When RbKTl2In4Te4 (space group C2/m) is calculated with SevenNet-l3i5 (machine-learned potential), the energy of formation is -0.39 eV/atom.